{"compound": "second transition state in the aqueous cleavage of the Si-C bond of SiF3-CH2Si(OH)3 (a cluster model of SiC or SiCO) by F⁻", "system": "3 further explicit waters, etchant at 1 mol/L, associative path; at this point: Si-F forms and 3 H transfers", "method": "ωB97M-V/SMD//B3LYP-D4", "Si-C Wiberg bond order (bond to the leaving group)": 0.69, "intrinsic atomic orbital charge on the central Si [e]": 1.87, "intrinsic atomic orbital charge on the leaving C [e]": -1.17, "Si-F Wiberg bond order (forming bond)": 0.21}
{"compound": "the second transition state in the aqueous cleavage of the Si-C bond of Si(OSiH3)2(OH)-CH3 (a cluster model of a low-k organosilicate) by two HF", "system": "3 further explicit waters, etchant at 1 mol/L, its parts already together, associative path; at this point: Si-C breaks and 2 H transfers", "method": "ωB97M-V/SMD//B3LYP-D4", "Si-C Wiberg bond order (bond to the leaving group)": 0.44, "intrinsic atomic orbital charge on the central Si [e]": 1.87, "intrinsic atomic orbital charge on the leaving C [e]": -0.86}
{"compound": "third transition state in the aqueous cleavage of the Si-C bond of SiF3-CH2NH2 (a cluster model of a low-k film, as made or after a plasma) by F⁻", "system": "3 further explicit waters, etchant at 1 mol/L, associative path; at this point: Si-C breaks and 3 H transfers", "method": "ωB97M-V/SMD//B3LYP-D4", "Si-C Wiberg bond order (bond to the leaving group)": 0.12, "intrinsic atomic orbital charge on the central Si [e]": 2.00, "intrinsic atomic orbital charge on the leaving C [e]": -0.66}